LAK on r2SCAN geometries run on amorphous Ga-Zn-O with Ga:Zn = 2:1, O atom (neighbours Ga at 1.86 Å (which has 4 O), Ga at 1.88 Å (4 O), Ga at 2.01 Å (4 O); 2.49 Å from the defect) at an O vacancy (charge +1; the missing O was bonded to 3 Ga; nearest metals Ga at 1.8 Å, Ga at 1.9 Å, Ga at 2.7 Å, Ga at 3.4 Å and Zn at 3.4 Å) (remark: a learned potential made the glass; this form is never the stable one in HSE06) finished: N_s↑ − N_s↓ in the atom's PAW sphere = 0.007 electrons, p component of the local spin magnetization in the PAW sphere = 0.036 electrons
RPBE at r2SCAN's lattice run on wurtzite AlN (P63mc), B on Al's site next to O on N's site, charge +1, Cs symmetry, local vibrational mode: the 2nd highest of 2 (remark: may lie within the host's longitudinal optical band) finished: wave number within the harmonic approximation = 960 cm-1
optB88-vdW//r2SCAN+rVV10 run on bare Ru(0001) slab, reaction Ru(EtCp)2 → C14H17Ru* + H* (by C-H scission; Ru(EtCp)2 = bis(ethylcyclopentadienyl)ruthenium) at a full inhibitor layer of benzaldehyde (bound by benzaldehyde → C7H5O* + ½ H2; 2.5 per nm²), simulation cell cross-section 1.57 nm² (remark: not checked against measurements; the inhibitors move aside, over an unknown barrier) finished: apparent activation energy relative to the separated reactants = 1.07 eV, activation energy from the adsorbed state = 2.28 eV, inhibitor-induced shift in transition-state energy (inhibited minus uninhibited surface, each at its best site) = 2.75 eV, ΔE_rxn (separated reactants → adsorbed products) = 0.81 eV
PBEsol + Boltzmann transport run on C adatom on MnP-type RhSi(010), one per surface cell, A = 142 Å² per surface cell (remark: the same calculation in r2SCAN missed its lab check on pure metals) finished: degree of diffuse electron scattering, 1 - p (0 when purely specular) = 0.900, direction-averaged (ρ − ρ_bulk)·d per surface of a thick film = 172.42 μΩ cm nm, dρ/d(1/t) per surface in the thick-film limit, J ∥ [100] = 289.33 μΩ cm nm, dρ/d(1/t) per surface in the thick-film limit, J ∥ [001] = 55.54 μΩ cm nm, non-specular (diffuse) scattering cross section per defect = 23.5 Å², increase in ρt over the clean surface, normalized to 1 defect per nm² = 45.05 μΩ cm nm
PBEsol ΔSCF on r2SCAN+rVV10 geometries run on hydroxylated MgO(111) surface with 13.1 bridging OH groups per nm², surface O atom (bonded to 3 Mg, and to Hf of the adsorbate; 0.1 Å above the adsorbate-free surface's top heavy atom) beside the adsorbed product of the step O-H* + HfCl4 → O-HfCl3* + HCl, adsorbed at a surface density of 1.09 × 10¹⁴ per cm² (remark: its lab check passed, but had no case like this; the product may have lower forms) finished: O 1s binding energy (referenced to the vacuum level of the adsorbate-free surface, calibrated to one measured line) = 532.69 eV, XPS chemical shift of O 1s from the substrate component = 0.33 eV
r2SCAN+rVV10 run on clean RuAl(110), Si atom (bonded to 4 F, and to 2 Ru of the surface) of intact adsorbed SiF4, adsorbed at a surface density of 1.00 × 10¹⁴ per cm² (remark: partly dissociated, with a bond stretched by over 18%; at best metastable, as a reacted form is lower) finished: d_min(Si–F) = 1.58 Å, Si-F bond length (max) = 1.87 Å, smallest r(Si–Ru) to a substrate atom = 2.37 Å, max. Si-Ru bond length (adsorbate-substrate) = 2.77 Å, perpendicular height above the outermost heavy atom of the adsorbate-free substrate = 2.0 Å
scalar-relativistic LDA run on pair of neutral Ge and Pd atoms in vacuum, lowest-lying state found, unrestricted orbitals (remark: unlike r2SCAN's) finished: net number of unpaired electrons at 1.3 Å = 0.00
ωB97X-D3(BJ) run on gaseous GaCl(NMe3)⁻, doublet, anion of: chloro(trimethylamine)gallium (remark: more diffuse functions might bind the anion more; the ion is at best metastable) finished: Hirshfeld charge on Ga = -0.44 e, Hirshfeld charge on Cl = -0.48 e, Hirshfeld charge on the trimethylamine ligand = -0.08 e, Hirshfeld spin population on the Ga atom = 0.82, Hirshfeld spin population on the Cl atom = 0.05, Hirshfeld spin population on the trimethylamine ligand = 0.13
r2SCAN+rVV10 run on a shorted capacitor of wurtzite Al0.67Sc0.33N (0001) between Ru(0001) electrodes, 8 cation planes thick, ordered alloy with zigzag chains of the rarer cation, hcp Ru strained to fit the film, abrupt single-domain model, planes counted from the interface that the polarization points away from (remark: not checked against measurements) finished: local cation–anion polar displacement normal to the interface at cation plane 1 = 0.51 Å, local cation–anion polar displacement normal to the interface at cation plane 2 = 0.51 Å, local cation–anion polar displacement normal to the interface at cation plane 3 = 0.51 Å, local cation–anion polar displacement normal to the interface at cation plane 4 = 0.52 Å, local cation–anion polar displacement normal to the interface at cation plane 5 = 0.52 Å, local cation–anion polar displacement normal to the interface at cation plane 6 = 0.51 Å
spin-polarized r2SCAN+rVV10 on geometries relaxed without spin run on wurtzite-type Al0.67Sc0.33N(0001) capacitor with Ti-terminated TiN(111) electrodes at zero bias, 8 cation planes thick, ordered alloy with zigzag chains of the rarer cation, rock-salt TiN strained to fit the film, single domain, with 1/3 N added for each outermost cation at its top interface, polarized toward the top interface (remark: not checked against measurements; the electrode is strained by up to 5.6%; includes any change in the interface's reconstruction) finished: uncorrected N incorporation energy at the stoichiometric interface, referenced to N2 at 0 K = -2.49 eV per N added
r2SCAN+rVV10//rev-vdW-DF2 run on reaction Rh(MeCp)(chd)(g) + 6 N2H4(g) → Rh(s) + 12 HCN(g) + 27/2 H2(g), chd: 1,3-cyclohexadiene (remark: this method missed its lab check, putting depositions too far uphill) finished: electronic reaction energy ΔE_r = 16.05 eV, ΔG_rxn (200 °C, each gas at 1 bar) = -0.19 eV, ΔG_rxn (300 °C, each gas at 1 bar) = -2.80 eV, ΔG_rxn (400 °C, each gas at 1 bar) = -5.44 eV
HSE06 hybrid DFT run on monoclinic ZrO2, Hg on the Zr site (Hg(Zr)), M_tot = 1 μ_B at q = -1, M_tot = 0 μ_B at q = -2 (remark: one charge is never the lowest (negative U); the host also self-traps holes; from an extrapolated curve; such barriers missed their lab check, and real ones can be far lower) finished: classical hole capture barrier at charge -2 from the configuration coordinate diagram = 0.13 eV
RPBE//rev-vdW-DF2 run on CH-covered Si-terminated PtSi(011) (cell axes b < a < c), cell cross-section 1.58 nm^2 (remark: not checked against measurements) finished: E_f per adsorbate at 0.6 nm⁻² (average, referenced to CH4(g) and H2(g)) = 2.36 eV
DD-RSH-CAM run on wurtzite CdSe (P63mc), Cu on Cd's site (remark: a further charge may be stable; this method missed its lab check) finished: highest stable charge state = 0.00 e, lowest stable charge state q = -1 e
LAK on r2SCAN geometries run on amorphous Ga-Zn oxide (Ga:Zn = 1:5), Ga atom (bonded to 4 O; 3.85 Å from the defect) at an O vacancy (charge +2; the missing O was bonded to 1 Ga and 2 Zn; nearest metals Zn at 2.3 Å, Zn at 2.6 Å, Zn at 2.7 Å, Zn at 2.7 Å and Ga at 3.1 Å) (remark: such values missed their lab check; a learned potential made the glass; includes a lasting rearrangement of the glass) finished: ⁷¹Ga C_Q = 11.0 MHz
r2SCAN+rVV10 run on hydroxylated hexagonal La2O3(0001), with 10.0 OH per nm², Cl atom (in Cl3Hf; bonded to Hf) of the adsorbed product of the step O-H* + HfCl4 → O-HfCl3* + HCl, coverage 0.83 per nm² (remark: one of several forms of this termination; the surface is metastable, as it has a lower form; the product may have lower forms) finished: chlorine–hafnium bond length = 2.46 Å, perpendicular height above the outermost heavy atom of the adsorbate-free substrate = 2.7 Å